Computed values

| formula | symmetry | case | functional | result |
|---|---|---|---|---|
| LiZn₂GaO₄ | I-42m | in the unit cell of LiZn₂AlO₄ | evGW0@PBEsol | computed E_gap 4.13 eV |
| Y₂Ag₃AuIn₂ | P-4m2 | - | DFT-PBEsol | bulk modulus B 94 GPa |
| Y₄GaAs₅ | Imm2 | - | DFT (r2SCAN) | ΔHf -1.04 eV per atom |
| LaRuP | P4/nmm | - | DFT (r2SCAN) | V/N 22.4 Å3/atom |